* Ba7Y3S2 (Cmmm, #65): DFT-HSE06 DOS near E_F (about ±0.4 eV) 1.265 states/eV per atom
* Mg2CaBN3 (P63/mmc): DFT (LDA) DOS near E_F (about ±0.4 eV) 0.206 states/eV per atom
* Ni2Ag4Cu3Sn3 (P3m1, #156): DFT-r2SCAN DOS near E_F (about ±0.4 eV) 0.367 states/eV per atom
* Zr3Nb2Se10 (C2/m, #12): DFT (LDA) DOS near E_F (about ±0.4 eV) 0.379 states/eV per atom
* MnSnNi6 (P4/mmm, #123): DFT-r2SCAN DOS near E_F (about ±0.4 eV) 0.657 states/eV per atom, spin polarization ratio near the Fermi energy -25.40 %, maximum local spin moment 3.633 μ_B
* CuVO3 (Im-3, #204), ε_biax = +1.6% in the (111) plane: r²SCAN-L DOS near E_F (about ±0.4 eV) 0.565 states/eV per atom
* V3Se (I-42m, #121), +3% [001] uniaxial strain: DFT-PBEsol DOS near E_F (about ±0.4 eV) 0.947 states/eV per atom, energy relative to the unstrained structure 7.796 meV per atom, σ (uniaxial, tension positive) 5.961 GPa
* Ba4La4Sb3As (Amm2): DFT-PBEsol DOS near E_F (about ±0.4 eV) 1.072 states/eV per atom